| Crystal | Space group | Method | Remark | Energy of mixing from GaAl3N4 and GaIn3N4 in the Pmn21 structure [meV/atom] |
|---|---|---|---|---|
| GaAlIn2N4 | Pc | DFT-LDA | doubtful: it includes the strain energy of another functional's geometry | 4.365 |